{"compound": "rutile TiO2", "system": "ε_biax = +1% in the (001) plane, all other strains zero", "method": "PBEsol", "mean distance to the nearest neighbour [Å]": 1.949, "shortest distance from O to its first shell of neighbours [Å]": 1.949, "longest distance from O to its first shell of neighbours [Å]": 2.002}